Calculated properties

We ran r2SCAN+rVV10 on the band of the Si-Si stretch of Si bonded to C, two O and Si (mixed with the motion of the slab's own bonds; one mode per cell) at the reacting site after the step Si-H* + Si(nPr)(OMe)3 → Si-Si(nPr)(OMe)2* + MeOH on hydrogen-terminated silicon (100)-(2×1) with one hydrogen atom at each end of every dimer (1.2 nm² cell) (remark: the product may have lower forms) and found that its average length of the bonds undergoing the stretching vibration is 2.353 Å, its longitudinal Cartesian force constant between the bonded atoms is 8.7 eV/Å² and its weight of the assigned motion in the band is 47 %.